Calculated properties

a mean-field microkinetic model on RPBE//rev-vdW-DF2 (worse than guessing on published processes) run on thermal ALD of Ru on Ru(10-11) using Ru(acac)3 and O3, doses: 10 Pa for 2 s then 100 Pa for 10 s, with 5 s purges, acac: acetylacetonate (remark: this model missed its lab check; the precursor already loosens a ligand as it lands; the model has no sink for the precursor's carbon, so any that stays limits growth; saturation is unsure, as dense layers rebuild the surface; no growth of Ru; that may be false, as this functional puts deposition too far uphill) finished: net Ru deposition per ALD cycle at 300 °C = -0.082 atoms/nm²